Simulation summary

Crystal	Symmetry	Functional	Mean atomic volume [Å³ per atom]
Pd1 Sb2 Sc6	P-62m	r2SCAN	22.6